ZnInGaO4 in R3m, Pb on In's site, ordered model, charge +1 | r2SCAN | on-site IFC of Pb (softest axis): 13.3 eV/Å² | on-site force constant of Pb along the intermediate principal axis: 24.9 eV/Å² | on-site force constant of Pb along the stiffest direction: 24.9 eV/Å²